In dangling bond with two P and one O back bonds near the interface between HfO2 and In-terminated InP(001), 0.9 Å into the InP from interface 2, the lower cation-terminated (001) face of InP against HfO2, total charge +1, reaction: In-H → bare In + H in a nearby bond / DFT-r2SCAN (remark: one path at one site in one model; the products have a lower arrangement; not checked against measurements) / energy of the final state relative to the neutral passivated site alone and a hole at the valence edge of InP -0.04 eV